Computed values

Compound; Space group; Case; Method; Remark; Result
a-Al₂O₃-coated a-InGaZnO₄; -; "O vacancy with added 2 F (charge 0; 5.6 Å into the amorphous Al2O3 from the interface; nearest its centre are F at 1.4 Å, Al at 1.7 Å and O at 1.9 Å) in a stack"; PBEsol on HSE06 geometries; "atoms' shifts narrowly missed their lab check; one small model of the interface"; initial-state O 1s binding energy shift due to the defect, for a single atom 4.9 Å from the defect centre -0.32 eV
0.25 ML O(hcp)/Ru(0001)-(2×2); -; "surface Ru atom (bonded to O and 9 Ru, and to Cl of the adsorbate; 1.1 Å below the adsorbate-free surface's top heavy atom; one of 2 alike) beside intact adsorbed MoOCl4, θ = 0.99 nm⁻²"; RPBE ΔSCF on r2SCAN+rVV10 geometries; "its lab check passed, but had no case like this; at best metastable, as a reacted form is lower"; "Ru 3d5/2 core-level binding energy relative to E_F (calibrated against one experimental peak) 280.14 eV; Ru 3d5/2 relative binding energy (substrate line set to zero) 0.14 eV"
two-atom system of uncharged O and Hf in free space; -; spin-polarized (unrestricted), lowest state found; scalar-relativistic r2SCAN; -; "mean-square total spin ⟨S²⟩ at a distance of 0.5 Å 2.00; mean-square total spin ⟨S²⟩ at a distance of 0.6 Å 1.01; mean-square total spin ⟨S²⟩ at a distance of 0.7 Å 1.01; mean-square total spin ⟨S²⟩ at a distance of 0.8 Å 1.01; mean-square total spin ⟨S²⟩ at a distance of 0.9 Å 2.00; mean-square total spin ⟨S²⟩ at a distance of 1 Å 2.00"
two-atom system of uncharged Li and Mn in free space; -; lowest state found, E(AB) − E(A) − E(B); scalar-relativistic Hartree-Fock; not checked against measurements; "interatomic potential energy U(r) at r = 1.3 Å 8.511 eV; interatomic potential energy U(r) at r = 1.4 Å 6.676 eV; interatomic potential energy U(r) at r = 1.5 Å 5.320 eV; interatomic potential energy U(r) at r = 1.6 Å 4.273 eV; interatomic potential energy U(r) at r = 1.8 Å 2.777 eV; interatomic potential energy U(r) at r = 2 Å 1.821 eV"
underdense amorphous InGaZnO₄ of density 5.53 g/cm³; -; "Ga atom (bonded to 4 O; 3.33 Å from the defect) at an O vacancy holding one H (charge -1; as H on metal; the missing O was bonded to 1 In and 2 Zn; nearest metals Zn at 1.2 Å, In at 1.9 Å, Zn at 2.1 Å, Ga at 3.1 Å and Zn at 3.7 Å)"; r2SCAN; "not checked against measurements; a learned potential made the glass; metals trap two of the electrons, and in HSE06 such forms are almost never as stable as charge +1; includes a lasting rearrangement of the glass; without the cell's charged background, about 0.2 eV higher per unit of positive charge; with the core hole its sign may differ"; "initial-state gallium 1s core-electron binding energy minus its mean value in the film without defects -0.33 eV; initial-state ΔBE(Ga 1s) vs. the same atom without the defect -0.19 eV"
activated complex of the gas-phase reaction in which SiH₄ silylates SiCl₄ to yield SiH₃SiCl₃ and HCl; -; S = 0 pathway; ωB97X-D3(BJ); -; "breaking silicon–chlorine bond distance 2.53 Å; Mayer bond order for the Si-Cl bond being cleaved 0.55; breaking hydrogen–silicon bond distance 1.76 Å; Mayer bond order for the H-Si bond being cleaved 0.32; d(Si–Si) of the forming bond 2.59 Å; forming Si···Si Mayer bond order 0.53"
B2 RuAl; Pm-3m; averaged over orientations, single crystal with fully diffuse surfaces; r2SCAN with spin–orbit coupling + a Boltzmann size-effect model; "not checked against measurements; its bulk resistivity comes from a calculation that missed its lab check"; "295 K resistivity of a 5 nm-thick film 12.7 micro-ohm cm; 295 K resistivity of a 10 nm-thick film 9.83 micro-ohm cm; 295 K resistivity of a 20 nm-thick film 8.32 micro-ohm cm; 295 K resistivity of a 50 nm-thick film 7.45 micro-ohm cm"
BaCu2Sb2; P4/nmm; r2SCAN structure; LAK + Boltzmann transport with a constant mean free path; not checked against measurements; "transverse Lorentz-force magnetoresistance Δρ/ρ (mean over three axes, B × MFP = 100 T nm) 3.3 %; transverse Lorentz-force magnetoresistance Δρ/ρ (mean over three axes, B × MFP = 1000 T nm) 85 %; longitudinal orbital magnetoresistance Δρ/ρ at Bℓ = 100 T nm, averaged over three axes 0.64 %; longitudinal orbital magnetoresistance Δρ/ρ at Bℓ = 1000 T nm, averaged over three axes 9.0 %"
gas-phase ion-pair formation e⁻ + GeMeF3 → GeF3⁻ + CH3⁺ + e⁻; -; -; ωB97M-V//ωB97X-D3(BJ); not checked against measurements; thermochemical reaction threshold ΔE(0 K) 9.58 eV
gas-phase reaction LaEt3 + H2O → LaEt2(OH) + C2H6; -; -; ωB97M(2)//PBE0-D3(BJ); "not checked against measurements; the reactants first form a complex; the barrier from the reactants' complex may be much higher"; Δ‡H (one step, 298 K, from separated reactants) -64.1 kJ mol⁻¹
La,Sc-codoped t-Hf₀.₅Zr₀.₅O₂ (P42/nmc) with 6.25% La and 6.25% Sc on the cation sublattice and 3.12% of O sites vacant for charge compensation; -; σ = 0, single SQS configuration, Hf₁₄Zr₁₄La₂Sc₂O₆₂; r2SCAN+rVV10; -; volume/cation 33.76 Å^3
4H-CSi; -; Nᵢ, 4H polytype, charge -1, atom: N with 1 C at 1.43 Å and 2 Si at 1.63 to 1.91 Å, part of the defect; PBEsol ΔSCF on r2SCAN geometries; such values missed their lab check; N 1s XPS chemical shift vs. N on the C site (q = +1) -2.86 eV